DFT results

| compound | symmetry | functional | mean on-site interatomic force constant (IFC) for Tl [N/m] | mean on-site interatomic force constant (IFC) for Cu [N/m] | mean on-site interatomic force constant (IFC) for O [N/m] |
|---|---|---|---|---|---|
| TlCu2O2 | Imma | DFT (r2SCAN) | 52 | 197 | 190 |